Computed values

[r2SCAN+rVV10] amorphous InGaZnO4 with 6.9 OH per nm², gain peak (mostly the O-H stretch of OH bonded to Ga and Hf) in the infrared difference spectrum (after less before, reacting groups only, field normal to the surface, 20 cm-1 line width) of the step O-H* + HfCl4 → O-HfCl3* + HCl, 1.2 nm² cell (remark: such values missed their lab check in r2SCAN+rVV10; one small patch, and a learned potential made the glass; the product may have lower forms): harmonic wavenumber = 3752 cm-1